Q: What does r2SCAN give for iridium in an interstitial position in beta-Si₃N₄ (space group P6₃/m, no. 176) (spin-polarized, total moment 1 μB at charge state -2 and 0 μB at charge state -3, not the lowest-energy structure but a metastable one at charge state -2) (remark: one charge is never the lowest (negative U); such values missed their lab check)?
A: The lattice relaxation energy in charge state -2, starting from the relaxed structure of charge state -3 is 0.95 eV, the Huang-Rhys parameter for charge state -2, from the relaxed geometry of charge state -3 is 28, the effective phonon energy ħΩ in charge state -2, along the -2/-3 configuration coordinate is 28 meV, the lattice relaxation energy in charge state -3, starting from the relaxed structure of charge state -2 is 1.24 eV, the Huang-Rhys parameter for charge state -3, from the relaxed geometry of charge state -2 is 34 and the effective phonon energy ħΩ in charge state -3, along the -2/-3 configuration coordinate is 32 meV.